Al_In-H complex near the a-Al2O3/a-In3GaZn2O8 interface, 0.1 Å into the amorphous Al2O3 from interface 1 by HISS (remark: one site in one model; a metastable level in HSE06; the glass itself may hold the carrier; includes a wider rearrangement of the stack; its depth differs with its charge; the same calculation in HSE06 missed its lab check) => +2/+1 trap level above the valence band edge of amorphous In3GaZn2O8 0.84 eV
O vacancy near the amorphous HfO2/amorphous In3GaZn2O8 interface, 1.2 Å into the amorphous In3GaZn2O8 from interface 1 by HSE06 hybrid DFT (remark: one site in one model; a metastable level; the glass itself may hold the carrier; this method missed its lab check) => +1/0 trap level above the valence band edge of amorphous In3GaZn2O8 1.64 eV